Calculated properties

- loss of H from cyclo[C(CH(CH₂)₂)CHCC(CH₃)(O)CHCH]* to the surface, giving cyclo[C(CH(CH₂)₂)CCHC(CH₃)(O)CCH]* + H*, on Ru(101̄5): harmonic transition-state theory on RPBE//rev-vdW-DF2 200 °C forward rate constant, log10(k/s⁻¹) 6.2, 300 °C forward rate constant, log10(k/s⁻¹) 7.5, 400 °C forward rate constant, log10(k/s⁻¹) 8.4, base-10 logarithm of the per-site reverse rate constant in s⁻¹ at 300 °C and unit coverages 6.4
- reaction Mo(C6H6)2* + O* → Mo(cyclo[CCHCHCHCHCH])(C6H6)* + OH* on Mo(110) precovered with 4.6 O per nm², 1.75 nm² surface supercell: harmonic transition-state theory on optB88-vdW//rev-vdW-DF2 (remark: the same calculation in rev-vdW-DF2 missed its lab check on clean surfaces' barriers; may be too fast, as any rise to the separated fragments isn't counted) log10 of the forward rate constant in site⁻¹ s⁻¹ at 200 °C and unit coverages -2.9, log10 of the forward rate constant in site⁻¹ s⁻¹ at 300 °C and unit coverages -0.1, log10 of the forward rate constant in site⁻¹ s⁻¹ at 400 °C and unit coverages 1.9